Computed values

Task: estimate the derived from diffusion Monte Carlo on cohesion (with LDA's fixed nodes) and from the RPA on formation and cohesion (on r²SCAN's orbitals) result for MgSeO4 (Pnma).
Answer: RPA underestimation of the cohesive energy 0.22 eV atom⁻¹

Task: estimate the r²SCAN result for the GePd3 (211) surface (I4/mcm).
Answer: surface energy σ 1.44 J/m^2

Task: estimate the r²SCAN result for N6Ta3Zr (P21/m).
Answer: B0 295 GPa

Q: What does HSE06 give for chalcopyrite BeP2Si?
A: The calculated minimum direct energy gap is 1.85 eV.